Rb₃YSc₂Se₆ in C2/m, no. 12
functional: r2SCAN+rVV10
volume per atom: 28 A^3/atom

CsMn₂SbCl₈ in R32, no. 155
functional: r2SCAN+U+rVV10
volume per atom: 28 A^3/atom

Mn2VO5 in C2/c
functional: r2SCAN+U
volume per atom: 12 A^3/atom

K₂TlNbBr₈ in P1̄, no. 2
functional: r2SCAN+rVV10
volume per atom: 33 A^3/atom

HgIn₂SnBr₄ in C2/m, no. 12
functional: r2SCAN+rVV10
volume per atom: 31 A^3/atom

TlCaHfF₇ in Cmcm, no. 63
functional: r²SCAN
volume per atom: 16 A^3/atom

Ir₂ZnGa in P4/mmm, no. 123
functional: r²SCAN
volume per atom: 14 A^3/atom

Na₂Pd₃O₇ in P1̄, no. 2
functional: r²SCAN
volume per atom: 13 A^3/atom

Rb₃Na₂ScF₉ in P3̄m1, no. 164
functional: r²SCAN
volume per atom: 16 A^3/atom

Hf₃Ru₂Pt in P4/mmm, no. 123
functional: r²SCAN
volume per atom: 17 A^3/atom

Sr2FeSnO6 in P4/mmm
functional: r2SCAN+U
volume per atom: 12 A^3/atom

Ca₂SnS₄ in Ama2, no. 40
functional: r2SCAN+rVV10
volume per atom: 24 A^3/atom